DFT results

Al3Sm5BaSi9ON20 (P1) by a fit to the RPA's screening (on r²SCAN's bands) → inverse range of the screening 1.39 Å⁻¹
GaCdSbSe (R3m) by r²SCAN+rVV10 → density-of-states mass of the electrons 0.06 mₑ, density-of-states mass of the holes 0.83 mₑ, electrons' least distance to the next band, among the states near their edge 0.64 eV, electron mass in the lightest direction 0.07 mₑ, electron mass in the heaviest direction 0.07 mₑ, distance from the electrons' edge to the other spin's 0.00 eV
Au3Zr (Pmmn) by r²SCAN+rVV10 → volume 18 Å³/atom
Co2HfB2 (I4/mmm) by r2SCAN → energy of formation -0.6 eV/atom